Computed values

With r²SCAN, from the optical spectrum, we obtain for rhombohedral PrNdSb2 (#166) an intraband plasma frequency of 2.31 eV.

Calculations on hexagonal Li2Ni12P7 (#174) with r²SCAN+rVV10, from the optical spectrum yield an intraband plasma frequency of 2.76 eV.

With r²SCAN, from the optical spectrum, we obtain for hexagonal TiAl3C3 (#194) (wavelength: 633, thickness: 10) an intraband plasma frequency of 3.74 eV.

Calculations on cubic Tb4PdGa12 (#229) with r²SCAN, from the optical spectrum yield an intraband plasma frequency of 3.66 eV.

Calculations on Zr3Te (I-4) with r²SCAN, from the optical spectrum yield an intraband plasma frequency of 1.39 eV.

With r²SCAN, from the optical spectrum, we obtain for monoclinic HfNi2B2 (#15) an intraband plasma frequency of 2.99 eV.

With r²SCAN, from the optical spectrum, we obtain for HfTiPd6 (P63/mmc) an intraband plasma frequency of 2.64 eV.

Calculations on Ta2Sn (I4/mmm) with r²SCAN, from the optical spectrum yield an intraband plasma frequency of 4.41 eV.

Calculations on TaPd (P4/nmm) with r²SCAN, from the optical spectrum yield an intraband plasma frequency of 4.94 eV.

With r²SCAN, from the optical spectrum, we obtain for La2PtAl6Ge4 (R-3m) an intraband plasma frequency of 3.57 eV.

With r²SCAN, from the optical spectrum, we obtain for monoclinic Y2PtGe (#11) an intraband plasma frequency of 2.14 eV.

Calculations on orthorhombic La2CoSn4 (#38) with r²SCAN, from the optical spectrum yield an intraband plasma frequency of 2.08 eV.

Calculations on tetragonal Ta3Si2 (#127) with r²SCAN, from the optical spectrum yield an intraband plasma frequency of 4.22 eV.

With r²SCAN, from the optical spectrum, we obtain for hexagonal Nb2Mn3Al (#194) (wavelength: 633, thickness: 10) an intraband plasma frequency of 1.70 eV.

Calculations on orthorhombic Pr2AgSi3 (#44) with r²SCAN, from the optical spectrum yield an intraband plasma frequency of 3.51 eV.

With r²SCAN, from the optical spectrum, we obtain for tetragonal NbW4Si10 (#139) an intraband plasma frequency of 3.07 eV.

With PBEsol, from the optical spectrum, we obtain for rhombohedral In3Se4 (#166) (wavelength: 633, thickness: 10) an intraband plasma frequency of 3.41 eV.

With r²SCAN, from the optical spectrum, we obtain for monoclinic Ca6Al2O (#12) an intraband plasma frequency of 2.62 eV.

Calculations on W2AlSi3 (P4mm) (wavelength: 555, thickness: 200) with PBEsol, from the optical spectrum yield an intraband plasma frequency of 3.48 eV.

Calculations on monoclinic FeCo6 (#12) with r²SCAN, from the optical spectrum yield an intraband plasma frequency of 7.63 eV.